When rocksalt TiN (-2% uniaxial strain along [001]) is calculated with PW91 (remark: without LO-TO splitting), the maximum zone-center phonon frequency (no LO-TO splitting) is 565 1/cm.
When In2PSb (P-4m2) is calculated with SevenNet-l3i5 (machine-learned potential), the softest optical mode frequency at q = 0 (negative if unstable) is 56.01 1/cm.